Simulation summary

crystal & symmetry & system & functional & remark & result \\
\hline
AlV2C & P63/mmc & Be_V & RPBE on r2SCAN geometries & not checked against measurements & defect formation energy of dissolved Be, chemical potentials fixed by bulk Be and bulk V 1.94 eV \\
MoSi2 & I4/mmm & F_i, most stable position, F coordination: 1 Si + 1 Mo, F source: F2(g) & r²SCAN & not checked against measurements & solution energy E_sol excluding zero-point energy 2.34 eV; zero-point-corrected energy of solution ΔE_sol 2.38 eV \\
Ti3SiC2 & P63/mmc & interstitial Ge & PBEsol on r2SCAN geometries & not checked against measurements; it pushes an atom of Si off its site & solution energy of Ge relative to bulk Ge 0.90 eV \\
Mo2C & Pbcn & Au on Mo's site & RPBE on r2SCAN geometries & not checked against measurements & defect formation energy of dissolved Au, chemical potentials fixed by bulk Au and bulk Mo 2.89 eV \\